DFT (r2SCAN) run on Ru substituting for Al at the Σ5 (310)[001] symmetric tilt grain boundary in θ-CuAl2, substituting on the most open Al site, one solute atom per 0.91 nm² (remark: not checked against measurements; the solute relaxes over 1 Å off that site) finished: segregation energy from substitutional solution in the CuAl2 bulk (negative when the solute is bound) = -0.69 eV
DFT-PBEsol run on S substituting for Cu at the coincidence interface of Al-terminated θ-CuAl2(001) with O-terminated α-quartz SiO2(0001), one solute atom per 1.08 nm², matched at 3:5 surface cells, rotated by 15°, SiO2 strained by 3.5% and -0.4% (remark: not checked against measurements; an idealized interface, with no sites tried inside the SiO2; the partner has distorted; the solute relaxes over 1 Å off that site) finished: ΔE_seg for the lowest-energy segregation site, bulk CuAl2 substitutional reference (negative = attractive) = -2.25 eV
DFT (r2SCAN) run on Cl substituting for Al at the coincidence interface of Al-terminated θ-CuAl2(001) with TiN(001), substituting for Al 1.4 Å from the interface plane, one solute atom per 0.72 nm², matched at 1:4 surface cells, rotated by 0°, TiN strained by 0.3% and 0.3% (remark: not checked against measurements; an idealized interface, with no sites tried inside the TiN; the solute relaxes over 1 Å off that site) finished: segregation energy from substitutional solution in the CuAl2 bulk (negative when the solute is bound) = -0.73 eV
DFT-PBEsol run on Cl substituting for Al at the metastable form of the coincidence interface of Al-terminated θ-CuAl2(001) with Ta-terminated WC-type TaN(0001), solute coverage 1 atom per 1.08 nm², 3:15 coincidence cell, 15° rotation, TaN strained 0.1% and -3.7% (remark: not checked against measurements; an idealized interface, with no sites tried inside the TaN; the clean interface may be only metastable) finished: ΔE_seg for the lowest-energy segregation site, bulk CuAl2 substitutional reference (negative = attractive) = -0.87 eV
r2SCAN+rVV10 run on Cl substituting for Al at the coincidence interface of Al-terminated θ-CuAl2(001) with two sheets of graphene, one solute atom per 1.08 nm², matched at 3:20 surface cells, rotated by 15°, graphene strained by 3.5% and -0.4% (remark: not checked against measurements; an idealized interface, with no sites tried inside the graphene; the solute relaxes over 1 Å off that site) finished: ΔE_seg for the lowest-energy segregation site, bulk CuAl2 substitutional reference (negative = attractive) = -2.19 eV